First-principles data

Q: What does RPBE give for an In-on-Ti substitution (InTi) in rock-salt TiC (remark: not checked against measurements)?
A: The elastic dipole P, with P_ij = P δ_ij (positive for expansion of the host) is 11.8 eV.

Task: estimate the DFT-PBEsol result for the band of the torsion of NH2 bonded to Mo (one mode per cell) at the reacting site after the step N-MoCl4* + NH3 → N-MoCl3(NH2)* + HCl (earlier: MoCl5 binds at N-H and loses Cl as HCl; one surface proton had also moved) on β-Si3N4(0001) with 6.0 NH2/nm² and 6.0 NH/nm² (simulation cell of 1.5 nm²) (remark: not checked against measurements; the product may have lower forms; less sure, as it couples to atoms that were held).
Answer: IR intensity per cell from the dynamic dipole normal to the surface 13 km/mol

Task: estimate the DFT (LDA) result for tetragonal (P42/nmc) ZrO2 with La on 3.12% of the cation sites and Cl on 1.56% of the anion sites (stress-free, one quasi-random Zr31LaO63Cl cell) (remark: not checked against measurements; the tetragonal cell is distorted, and is tetragonal only on average).
Answer: average high-frequency dielectric constant ε_∞ 5.55

Task: estimate the LAK result for D022 VNi3 [I4/mmm] (remark: not checked against measurements).
Answer: spin-summed Fermi surface area 24.6 Å⁻², Fermi velocity averaged over the Fermi surface 3.83 ×10⁵ m/s and N(E_F) 0.503 states/(eV atom)

Task: estimate the DFT-r2SCAN result for a Se-on-O substitution (SeO) in InGaZnO4 [P2/m] (cations ordered, O site, first shell of 1 Ga + 3 In with mean distance 2.15 Å, m_tot = 1 μB at q = +3 and 0 μB at q = +2, metastable (not lowest-energy) state at q = +2) (remark: it has rearranged away from the named sites; one charge is never the lowest (negative U); an unsure charge correction; one vibration describes it poorly; one charge would lose its carrier to a band; from an extrapolated curve; such barriers missed their lab check, and real ones can be far lower).
Answer: classical e⁻ capture barrier (CCD curve crossing, q_initial = +3) 0.09 eV, electron capture barrier from Marcus theory (initial charge state +3) 0.20 eV, classical activation energy for hole capture at charge +2, from the CC diagram 0.52 eV and Marcus barrier for hole capture in charge state +2 0.50 eV

Task: estimate the r2SCAN+rVV10 result for perovskite-phase SrTiO3 with Ge occupying 1 of the Ti sites in 4 formula units (P4/m structure at its equilibrium lattice parameters) (remark: not checked against measurements).
Answer: mean bond distance around Sr 2.731 Å, shortest bond distance involving strontium 2.665 Å, effective CN of Sr atoms 11.8, largest deviation of Sr from its ideal lattice site 0.02 Å, mean bond distance around Ge 1.904 Å and shortest bond distance involving germanium 1.902 Å

Q: What does DFT-PBEsol give for zinc-blende-type AlN alloyed with Yb at a cation fraction of 4.17% (cell and ions relaxed to zero stress, single Al46Yb2N48 SQS cell) (remark: not checked against measurements)?
A: The a-axis length is 4.408 Å.

Q: What does DFT-r2SCAN give for the complex formed by an interstitial H atom and a La monovacancy (H_i–V_La) in rhombohedral LaAlO3 [R-3c] (in the q = -2 charge state)?
A: The Bader charge on a single O atom at 3.6 Å from the defect centre is -1.55 e and the Bader charge on a single Al atom at 3.8 Å from the defect centre is 2.52 e.

Q: What does transition-state theory on rev-vdW-DF2//r2SCAN+rVV10 give for (cyclopentadienyl)tris(dimethylamido)hafnium adsorbed on a full inhibitor layer of 1,2,4-triazole (bound by triazole → C2H2N3* + ½ H2; 5.4 per nm²) on pristine Cu(111) (supercell area of 1.48 nm²) (remark: not checked against measurements; with estimated vibrations)?
A: The Arrhenius activation energy E_a,des for desorption of the intact molecule, T = 250 °C is 1.24 eV, the log10 of the molecular desorption rate constant in s⁻¹ at 150 °C is 4.7, the log10 of the molecular desorption rate constant in s⁻¹ at 250 °C is 7.5 and the log10 of the molecular desorption rate constant in s⁻¹ at 350 °C is 9.4.

Q: What does PBE0-D3(BJ) give for the gas-phase reaction As(OiPr)3 + H2O → As(OH)(OiPr)2 + iPrOH (remark: not checked against measurements; the barrier from the reactants' complex may be much higher)?
A: The single-step enthalpy of the transition state relative to separated reactants at 298 K is 87.3 kJ/mol and the activation entropy at 298 K and 1 bar for a single step, relative to separated reactants is -166 J/(mol K).

Q: What does r2SCAN+rVV10 give for a surface Ru atom (bonded to 6 Al and 4 Ru, and to Cl of the adsorbate; level with the adsorbate-free surface's top heavy atom; one of 4 alike) beside reacted PCl3 (split into P (on Al and Ru) and 3 × Cl (on Al and Ru)) on bare, unpassivated (110) RuAl (surface coverage 1.00 nm⁻²) (remark: other products may be lower)?
A: The shortest Ru-Al bond distance is 2.53 Å, the largest bond length d(Ru–Al) is 2.64 Å, the min. Ru-Ru bond distance is 2.87 Å, the longest Ru-Ru bond distance is 3.12 Å and the surface–adsorbate Ru–Cl bond length is 2.63 Å.

Task: estimate the DD-PBE0 on HSE06 geometries result for an interstitial N atom (N_i) in β-Ga2O3 (spin-1/2 center with charge 0 and roughly C1 symmetry).
Answer: total spin population on the Ga atoms 0.02 electrons, total spin population on the N atoms 0.67 electrons and total spin population on the O atoms 0.30 electrons